Calculations on a pair made of Al-site Si and an Al vacancy in θ-Al₂O₃ in #12 with PBE0 (remark: the host may rearrange around Si_Al–v_Al(0)) yield a binding energy (positive if they attract) (Si_Al(+1) + v_Al(-1) → Si_Al–v_Al(0)) of 0.36 eV. Calculations on a vacancy of Si next to interstitial O in β-Si3N4 in P63/m with hybrid DFT (HSE06) (remark: v_Si–O_i can rearrange into a lower defect; v_Si can rearrange into a lower defect) yield a binding energy (positive if they attract) (Fermi level at the valence band's top) of 4.51 eV. Calculations on Ca on Hf's site next to S on O's site in monoclinic HfO2 in P21/c with PBE0 (remark: the host may rearrange around Ca_Hf–S_O(+6); Ca_Hf–S_O(+6) may not be converged; the host may rearrange around Ca_Hf(0); the host may rearrange around S_O(+6); S_O(+6) may not be converged) yield a binding energy (positive if they attract) (Ca_Hf(0) + S_O(+6) → Ca_Hf–S_O(+6)) of 1.85 eV. Calculations on a pair made of Ga-site B and Ga-site B in zinc-blende GaAs in #216 with hybrid DFT (HSE06) yield a binding energy (positive if they attract) (B_Ga(0) + B_Ga(0) → B_Ga–B_Ga(0)) of -0.15 eV. Calculations on a pair made of N-site C and a N vacancy in wurtzite AlN in #186 with hybrid DFT (HSE06) (remark: C_N(+5) may not be converged) yield a binding energy (positive if they attract) (Fermi level at the valence band's top) of -1.22 eV. Calculations on Ge on Si's site next to interstitial F in 4H-SiC in P63mc with DFT (r2SCAN) yield a binding energy (positive if they attract) (Ge_Si(0) + F_i(+1) → Ge_Si–F_i(+1)) of 0.03 eV and a binding energy (positive if they attract) (Ge_Si(0) + F_i(-1) → Ge_Si–F_i(-1)) of 0.08 eV. With hybrid DFT (HSE06), we obtain for a pair made of O-site F and Hf-site La in HfZrO₄ in #7 (ordered arrangement of the alloy atoms) a binding energy (positive if they attract) (F_O(+1) + La_Hf(0) → F_O–La_Hf(+1)) of 0.19 eV, a binding energy (positive if they attract) (F_O(+1) + La_Hf(-1) → F_O–La_Hf(0)) of 0.34 eV, a binding energy (positive if they attract) (F_O(0) + La_Hf(-1) → F_O–La_Hf(-1)) of 0.34 eV and a binding energy (positive if they attract) (F_O(-1) + La_Hf(-1) → F_O–La_Hf(-2)) of 0.40 eV. With DFT (r2SCAN), we obtain for a pair made of Ga-site Hf and Ga-site Si in β-Ga₂O₃ a binding energy (positive if they attract) (Hf_Ga(+1) + Si_Ga(+1) → Hf_Ga–Si_Ga(+2)) of -0.23 eV. Calculations on a pair made of O-site N and O-site N in A-type La₂O₃ with hybrid DFT (HSE06) (remark: the host may rearrange around N_O(+2); a level of N_O–N_O may be missing) yield a binding energy (positive if they attract) (N_O(0) + N_O(+2) → N_O–N_O(+2)) of 3.44 eV. Calculations on a pair made of Ga-site Al and N-site As in wurtzite GaN in #186 with hybrid DFT (HSE06) yield a binding energy (positive if they attract) (Al_Ga(0) + As_N(+1) + h⁺ → Al_Ga–As_N(+2)) of -0.14 eV, a binding energy (positive if they attract) (Al_Ga(0) + As_N(+1) → Al_Ga–As_N(+1)) of -0.18 eV and a binding energy (positive if they attract) (Al_Ga(0) + As_N(0) → Al_Ga–As_N(0)) of -0.22 eV. Calculations on a pair made of Zr-site Ca and Zr-site Ti in monoclinic ZrO₂ with DFT (r2SCAN) yield a binding energy (positive if they attract) (Ca_Zr(-2) + Ti_Zr(0) → Ca_Zr–Ti_Zr(-2)) of 0.29 eV and a binding energy (positive if they attract) (Ca_Zr(-2) + Ti_Zr(-1) → Ca_Zr–Ti_Zr(-3)) of -0.25 eV. Calculations on a pair made of Si-site C and interstitial Cu in alpha-quartz SiO₂ in #154 with hybrid DFT (HSE06) (remark: C_Si–Cu_i(-2) can rearrange into a lower defect; the host may rearrange around C_Si–Cu_i(-2); some electrons of C_Si–Cu_i(-2) may be the host's own; C_Si–Cu_i can rearrange into a lower defect; the host may rearrange around Cu_i(-1)) yield a binding energy (positive if they attract) (C_Si(0) + Cu_i(-1) + e⁻ → C_Si–Cu_i(-2)) of 2.06 eV. With hybrid DFT (HSE06), we obtain for a pair made of Mo-site Nb and a Mo vacancy in 2H-MoS₂ in #194 a binding energy (positive if they attract) (Fermi level at the valence band's top) of 0.43 eV, a binding energy (positive if they attract) (Fermi level at mid-gap) of -0.20 eV and a binding energy (positive if they attract) (between neutral defects) of 0.43 eV. With hybrid DFT (HSE06), we obtain for a vacancy of O next to interstitial H in HfSiO4 in I41/amd (remark: the atom fills the vacancy) a binding energy (positive if they attract) (Fermi level at mid-gap) of 2.08 eV. Calculations on a pair made of O-site C and In-site Hf in bixbyite In₂O₃ with PBE0 (remark: the host may rearrange around C_O–Hf_In(+5); C_O–Hf_In(+5) may not be converged; the host may rearrange around C_O(+4)) yield a binding energy (positive if they attract) (C_O(+4) + Hf_In(+1) → C_O–Hf_In(+5)) of -1.71 eV. With hybrid DFT (HSE06), we obtain for a pair made of O-site N and In-site W in InGaZnO₄ in #10 (ordered arrangement of the alloy atoms) a binding energy (positive if they attract) (Fermi level at the conduction band's bottom) of 0.97 eV and a binding energy (positive if they attract) (between neutral defects) of 1.83 eV. Calculations on Li on Zn's site next to Mg on Zn's site in wurtzite ZnO in P63mc with hybrid DFT (HSE06) (remark: Li_Zn probably holds its hole too weakly here) yield a binding energy (positive if they attract) (Li_Zn(-1) + Mg_Zn(0) → Li_Zn–Mg_Zn(-1)) of -0.01 eV. Calculations on a pair made of Sn at a substitutional site and Sn at a substitutional site in diamond cubic Si with hybrid DFT (HSE06) yield a binding energy (positive if they attract) (Fermi level at the valence band's top) of -0.09 eV, a binding energy (positive if they attract) (Fermi level at mid-gap) of -0.09 eV, a binding energy (positive if they attract) (Fermi level at the conduction band's bottom) of -0.09 eV and a binding energy (positive if they attract) (between neutral defects) of -0.09 eV.